First-principles data

DFT-PBEsol predicts that K₄PtPd (No. 166) has an elastic constant C13 of 10.69 GPa, an elastic constant C33 of 21.79 GPa, an elastic constant C44 of 8.14 GPa, a Poisson's ratio (Hill average) of 0.294, a longitudinal speed of sound in a polycrystal of 2.595 km/s and a transverse speed of sound in a polycrystal of 1.403 km/s.

DFT-PBEsol gives CsPbBr3 (Amm2) an energy of formation of -1.42 eV per atom.

rev-vdW-DF2 gives MoCrTe4 (P-6m2) a lattice constant a of 3.586 Å and a lattice constant c of 13.68 Å.

DFT-PBEsol gives Fe at the Mn position in manganese monosulfide (MnS) (No. 166) (site fraction 1/14) (remark: doubtful: the moment doesn't fit the electron count, so bands are partly filled on this k-mesh) a net spin moment of the cell of 3.439 μB and a largest spin moment on one atom of 3.916 μB.

mBJ predicts that a neutral vacant P site in B₂NP (No. 160) (52-atom host supercell) has a largest spin moment on one atom of 0.406 μB.

DFT (LDA) gives BaNbO₃ (No. 221) a density of 6.991 g/cm³, a mean distance to the nearest neighbour of 2.189 Å, a lattice constant a of 4.043 Å and a mean distance from Ba to its 12 nearest neighbours of 2.859 Å. When it is measured, a = 4.093 Å (perovskite, second of two samples, powder diffraction).

r2SCAN+D3(BJ) predicts that InGa₅Te₆ (No. 8) has a mean spacing of the layers of 8.549 Å.

DFT (LDA) gives a neutral Ge vacancy (site 5 of 6) in Ge3Si (P3m1) (32-atom cell, Ge-rich) (remark: doubtful) a defect formation energy of 2.37 eV.

DFT-PBEsol predicts that the (112̄0) B4 magnesium monoxide surface (16.5 Å thick layer) has an electron affinity of 2.54 eV. As measured, MgO (Fm-3m) has an electron affinity of 1 eV.

DFT-PBEsol predicts that Nb substituting for Mo in WMo2C3 (P-6m2) (25% Nb) has a density of states within about 0.4 eV of the Fermi level of 0.294 states/eV per atom.

DFT-PBE gives the (110) half-Heusler ScAuSn surface (No. 216) (16.1 Å thick layer) a work function of 4.07 eV.

optB88-vdW predicts that Rb substituting for K in KMgH3 (Pm-3m) (1 in 8) (remark: doubtful: it includes the strain energy of another functional's geometry) has a substitution energy of 0.11 eV.